First-principles data

When O1 Sn2 Zr6 in Fm3̄m, no. 225 (cell parameters taken from Ti₆Sn₂O) is calculated with HSE06 hybrid DFT, the N(E) within ~0.2 eV of E_F is 0.830 states/eV per atom.

When CrB-type nickel monoboride (shear strain of +3% between the [010] and [100] directions) is calculated with SCAN, the N(E) within ~0.2 eV of E_F is 0.273 states/eV per atom and the average electron speed at the Fermi level is 4.822 10⁵ m/s.

We ran HSE06 hybrid DFT on Ag1 Cu2 Pd1 in P4/mmm, no. 123 (cell parameters taken from PdCu₂In) (remark: doubtful) and found that its N(E) within ~0.2 eV of E_F is 0.240 states/eV per atom.

When Ca1 Mn1 P2 Rh1 in I4̄m2, no. 119 (uniaxially strained by +1% along [100]) is calculated with r2SCAN meta-GGA, the N(E) within ~0.2 eV of E_F is 0.369 states/eV per atom, the strain energy is 1.140 meV/atom and the uniaxial stress (+ tensile, − compressive) is 2.386 GPa.

When Ag3 Cd1 Pt6 in Pm, no. 6 ((010)-plane biaxial strain: +2.25%) is calculated with mBEEF, the N(E) within ~0.2 eV of E_F is 0.611 states/eV per atom.

We ran DFT-LDA on C2 Ga1 In1 Mn6 in Fm3̄m, no. 225 and found that its N(E) within ~0.2 eV of E_F is 1.163 states/eV per atom, its spin polarization ratio near the Fermi energy is -51.75 % and its max. atomic spin moment m_s is 2.193 μ_B.

When Ca1 Cu1 La1 Pd1 in F4̄3m, no. 216 is calculated with vdW-DF-C09, the N(E) within ~0.2 eV of E_F is 0.635 states/eV per atom and the average electron speed at the Fermi level is 4.972 10⁵ m/s.

We ran vdW-DF3-opt2 on Si7 Sn3 in I4̄m2, no. 119 (uniaxially strained by +3% along [110]) (remark: doubtful: the average over energy may be far from the value at the Fermi level itself, and can even change the other way) and found that its N(E) within ~0.2 eV of E_F is 0.144 states/eV per atom.

When yttrium palladium borocarbide in I4/mmm, no. 139 is calculated with DFT-LDA, the N(E) within ~0.2 eV of E_F is 0.469 states/eV per atom.

When Ba1 F1 Ni1 P1 in P4/nmm, no. 129 is calculated with GGA-PBEsol, the N(E) within ~0.2 eV of E_F is 0.418 states/eV per atom.

We ran r2SCAN meta-GGA on Li1 Mg1 Pt1 Sn1 in F4̄3m, no. 216 and found that its N(E) within ~0.2 eV of E_F is 0.260 states/eV per atom and its average electron speed at the Fermi level is 10.14 10⁵ m/s.

We ran HSE06 hybrid DFT on Ba2 Ir1 O3 in Immm, no. 71 and found that its N(E) within ~0.2 eV of E_F is 0.232 states/eV per atom.

We ran SG4 on α-VIr (+2.4% strain along the [010] axis, no transverse cell relaxation) and found that its N(E) within ~0.2 eV of E_F is 0.745 states/eV per atom, its average electron speed at the Fermi level is 2.515 10⁵ m/s, its strain energy is 9.986 meV/atom and its uniaxial stress (+ tensile, − compressive) is 9.943 GPa.

When Hf1 Mo1 Rh1 Zr1 in P4mm, no. 99 (at a pressure of 6 GPa) is calculated with r2SCAN+SOC, the N(E) within ~0.2 eV of E_F is 0.767 states/eV per atom and the average electron speed at the Fermi level is 3.457 10⁵ m/s.

We ran mBEEF on TiTa2CN2 in P3m1 (on the lattice of TiW2CN2) and found that its N(E) within ~0.2 eV of E_F is 0.408 states/eV per atom, its spin polarization ratio near the Fermi energy is 22.34 % and its max. atomic spin moment m_s is 0.498 μ_B.

We ran HSE06 hybrid DFT on Ag1 Cu1 Sb1 in F4̄3m, no. 216 and found that its N(E) within ~0.2 eV of E_F is 0.296 states/eV per atom, its average electron speed at the Fermi level is 11.45 10⁵ m/s, its Hill shear modulus is 20.58 GPa, its VRH Young's modulus is 56.90 GPa, its elastic modulus C11 is 100.5 GPa and its elastic modulus C12 is 70.98 GPa.